First-principles data

[DFT-PBEsol] ScBiSbInO6 [R3, #146], under 4 GPa (remark: without LO-TO splitting): highest optical phonon frequency at Γ = 658 cm-1
[PET-OMAD-S (machine-learned potential)] Ca2MoO5 [C2], at 9 GPa (remark: without LO-TO splitting): highest optical phonon frequency at Γ = 815 cm-1
[MACE-MPA-0 (machine-learned potential)] ScIrRhGa [F-43m, #216], with the lattice vectors of ScIrCoGa (remark: without LO-TO splitting): highest optical phonon frequency at Γ = 281 cm-1
[DFT-r2SCAN] InTe [Fm-3m], +1.5% shear strain between [001] and [110] (remark: without LO-TO splitting): highest optical phonon frequency at Γ = 82 cm-1